We ran PBEsol on zirconium monosulfide (ZrS) (P4/nmm, #129) (+2% biaxial (100) strain at constant perpendicular cell length) and found that its DOS near E$_{F}$ (about ±0.2 eV) is 0.612 states/eV per atom, its average Fermi velocity is 5.512 10⁵ m/s, its energy relative to the unstrained structure is 11.76 meV/atom and its mean in-plane normal stress in the tension-positive convention is 5.066 GPa.
When a 2D sheet of titanium diselenide (TiSe$_{2}$) is calculated with WC, the lowest optical phonon frequency at Γ (imaginary shown as negative) is 120.0 cm^-1.
We ran PBE on titanium cobalt palladium silicide (TiCo$_{2}$PdSi$_{8}$) (P4/mmm, #123) and found that its density ρ is 4.723 g cm⁻³, its average nearest-neighbor distance is 2.355 Å, its a is 3.661 Å, its lattice constant c is 13.04 Å and its average distance from the Ti site to its 8 nearest neighbors is 2.659 Å.
When ordered Ta$_{0.5}$Nb$_{0.5}$N (P$\bar{6}$m2, #187) is calculated with rSCAN (remark: doubtful: it includes the strain energy of another functional's geometry), the enthalpy of formation is -1.36 eV/atom.
We ran SCAN on ordered GeZr$_{0.5}$Hf$_{0.5}$O$_{3}$ (Amm2, #38) and found that its calculated lowest direct bandgap is 3.349 eV.
When AsBInP (R3m, #160) is calculated with PBEsol, the lowest optical phonon frequency at Γ (imaginary shown as negative) is 69.32 cm^-1.
We ran r2SCAN on ordered Hf$_{0.25}$Zr$_{0.75}$O$_{2}$ (Pmmm, #47) (under 3 GPa) (remark: doubtful) and found that its hole effective mass (harmonic mean over directions) is 0.708 m0.
When MgBeSe4 (P21/c) is calculated with PET-OMAD-S (machine-learned potential), the polycrystalline shear modulus in the Voigt-Reuss-Hill approximation is 41.52 GPa, the VRH Young's modulus is 102.6 GPa, the Poisson's ratio (Voigt–Reuss–Hill average) is 0.236, the polycrystalline P-wave velocity is 4.885 km s⁻¹, the transverse elastic wave velocity in the polycrystal is 2.872 km s⁻¹ and the Θ$_{D}$ (elastic) is 353.9 K.